sodium thallium tungsten fluoride (NaTlWF6) (P-31c) | r2SCAN+U | 6s orbital population per Tl atom (occupied states) 1.9 | thallium 6s band centre (filled states only, valence band top at zero) -3.40 eV | 6p orbital population per Tl atom (occupied states) 0.3 | thallium 6p band centre (filled states only, valence band top at zero) -5.39 eV | 5d orbital population per W atom (occupied states) 3.3 | tungsten 5d band centre (filled states only, valence band top at zero) -4.12 eV
LuRhGe (Pnma) | DFT-r2SCAN | 5d orbital population per Lu atom (occupied states) 2.1 | centroid of the occupied Lu 5d PDOS (EF = 0) -2.88 eV | 4f orbital population per Lu atom (occupied states) 14 | centroid of the occupied Lu 4f PDOS (EF = 0) -4.81 eV | 4d orbital population per Rh atom (occupied states) 8.3 | centroid of the occupied Rh 4d PDOS (EF = 0) -2.81 eV
Li2Pt2Zn3Al intermetallic (P-4m2) | DFT-r2SCAN | 5d orbital population per Pt atom (occupied states) 9.3 | centroid of the occupied Pt 5d PDOS (EF = 0) -3.75 eV | 3d orbital population per Zn atom (occupied states) 10 | centroid of the occupied Zn 3d PDOS (EF = 0) -7.47 eV | 3p orbital population per Al atom (occupied states) 2.8 | centroid of the occupied Al 3p PDOS (EF = 0) -3.63 eV
NiPt3 (I4/mmm) | DFT-r2SCAN | 3d orbital population per Ni atom (occupied states) 8.7 | centroid of the occupied Ni 3d PDOS (EF = 0) -2.06 eV | 5d orbital population per Pt atom (occupied states) 8.9 | centroid of the occupied Pt 5d PDOS (EF = 0) -3.63 eV
cobalt aluminum germanide (Co2AlGe) (P4/mmm) | DFT-r2SCAN | 4p orbital population per Ge atom (occupied states) 2.9 | centroid of the occupied Ge 4p PDOS (EF = 0) -5.26 eV
rubidium calcium ruthenium oxide (RbCaRu2O8) (P-3m1) | DFT-r2SCAN | 4p orbital population per Rb atom (occupied states) 6.0 | centroid of the occupied Rb 4p PDOS (EF = 0) -10.23 eV | 4d orbital population per Ru atom (occupied states) 5.3 | centroid of the occupied Ru 4d PDOS (EF = 0) -6.53 eV | 2p orbital population per O atom (occupied states) 4.8 | centroid of the occupied O 2p PDOS (EF = 0) -4.09 eV
CuO7P2Zn (P-1) | r2SCAN+U | 2p orbital population per O atom (occupied states) 5.1 | oxygen 2p band centre (filled states only, valence band top at zero) -3.22 eV
Cu3TaTe2Se2 (Cmm2) | r2SCAN+rVV10 | 5p orbital population per Te atom (occupied states) 4.4 | tellurium 5p band centre (filled states only, valence band top at zero) -3.00 eV | 4p orbital population per Se atom (occupied states) 4.6 | selenium 4p band centre (filled states only, valence band top at zero) -3.64 eV